First-principles data

PET-OMAD-S (machine-learned potential) gives PbZnSnS3 (space group P3m1) a wavenumber of the lowest-lying optical phonon at the Brillouin zone centre (negative if imaginary) of 37.13 1/cm. HSE06 predicts that trigonal Sc3Sb2Te (space group No. 164) has a wavenumber of the lowest-lying optical phonon at the Brillouin zone centre (negative if imaginary) of 91.89 1/cm.